Computed values

r²SCAN ΔSCF on r²SCAN+rVV10 geometries gives a Ni atom (in C5H7NiO2; bonded to 2 O, and to 2 Si of the surface) of the adsorbed product of the step Si-H* + Ni(acac)2 → Si-Ni(acac)* + Hacac on H-terminated Si(100)-(2×1) (one H per dimer atom) (coverage 0.85 per nm²) (remark: not checked against measurements; the product may have lower forms; less sure for a transition metal in a compound) a core-level Ni 2p3/2 binding-energy shift (relative to Ni bonded to 4 O in gaseous Ni(acac)2) of -2.57 eV, an initial-state part of the Ni 2p3/2 shift (relative to Ni bonded to 4 O in gaseous Ni(acac)2) of -0.23 eV and a final-state (screening) part of the Ni 2p3/2 shift (relative to Ni bonded to 4 O in gaseous Ni(acac)2) of -2.34 eV. RPBE ΔSCF on r²SCAN+rVV10 geometries gives a surface Ni atom (bonded to 9 Ni, and to Co of the adsorbate; 0.1 Å below the adsorbate-free surface's top heavy atom) beside the adsorbed product of the step CoCp(CO)2 → Co(C5H5)(CO)* + CO* on clean Ni(111) (coverage 1.20 per nm²) (remark: its lab check passed, but had no case like this; the product may have lower forms; about the mean of a spin-split line) a core-level Ni 2p3/2 binding-energy shift (relative to the substrate's own line) of 0.01 eV.